Simulation summary

transition-state theory on rev-vdW-DF2//r2SCAN+rVV10 gives the reaction Ni(dmap)2 → C10H23N2NiO2* + H* (by C-H scission; Ni(dmap)2 = bis(1-dimethylamino-2-propoxo)nickel) on Ru (0001), bare (1.57 nm² supercell, gas pressure 10 Pa) (remark: this method missed its lab check on sticking probabilities; its electronic state is in doubt; the adsorbed molecule has a nearly broken bond; with estimated vibrations) a base-10 logarithm of the per-site net rate in s⁻¹ at 150 °C, assuming no competing reactions of 4.2, a base-10 logarithm of the per-site net rate in s⁻¹ at 250 °C, assuming no competing reactions of 4.2, a base-10 logarithm of the per-site net rate in s⁻¹ at 350 °C, assuming no competing reactions of 4.1 and a base-10 logarithm of the per-site net rate in s⁻¹ at 450 °C, assuming no competing reactions of 4.1. transition-state theory on r2SCAN+rVV10 gives the reaction [C4H9S]* + HfCl4 → Cl* + [C4H9S]HfCl3 at a full inhibitor layer of butanethiol (bound by BuSH → C4H9S* + ½ H2; 5.6 per nm²) on Cu (110), bare (1.08 nm² supercell, gas pressure 10 Pa) (remark: not checked against measurements; from a constrained structure, not a true saddle; the top may be a constrained point on the way into the layer; with estimated vibrations) a base-10 logarithm of the per-site net rate in s⁻¹ at 150 °C, assuming no competing reactions of -15.1, a base-10 logarithm of the per-site net rate in s⁻¹ at 250 °C, assuming no competing reactions of -12.3 and a base-10 logarithm of the per-site net rate in s⁻¹ at 350 °C, assuming no competing reactions of -10.4.